gaseous Nb(OEt)5 by PBE0-D3(BJ) => shortest Nb-O distance (centre to ligand) 1.888 Å, longest Nb-O distance (centre to ligand) 1.913 Å, intrinsic atomic orbital charge on the central Nb 1.80 e, Bader charge on the central Nb 2.86 e
gaseous NbO(OH), name: hydroxooxoniobium by ωB97X-D3(BJ) => shortest Nb-O distance (center to ligand) 1.691 Å, longest Nb-O distance (center to ligand) 1.913 Å, O-Nb-O angle 120 degrees
NbOI2-type phase of monolayer NbOI2, with +2% biaxial strain applied, after relaxing an initially polar structure by r2SCAN+rVV10 (remark: not checked against measurements) => shortest Nb-O distance (Nb with 6 neighbors) 1.80 Å, longest Nb-O distance (Nb with 6 neighbors) 2.17 Å, shortest Nb-I distance (Nb with 6 neighbors) 2.78 Å, longest Nb-I distance (Nb with 6 neighbors) 2.91 Å